Within r2SCAN+rVV10, a surface Hf atom (bonded to 5 O and 2 F, and to F of the adsorbate; 1.4 Å below the adsorbate-free surface's top heavy atom) beside intact adsorbed BF3 on HfO₂(001) (monoclinic, fluorinated, bridging F: 7.6 nm⁻²) (areal coverage of 0.95 per square nanometer) (remark: one of several forms of this termination; the surface is metastable, as it has a lower form) is found to have a shortest bond length Hf-O of 2.03 Å, a longest bond length Hf-O of 2.30 Å, a shortest bond length Hf-F of 2.07 Å, a longest bond length Hf-F of 2.13 Å and a bond length Hf-F (to the adsorbate) of 2.30 Å.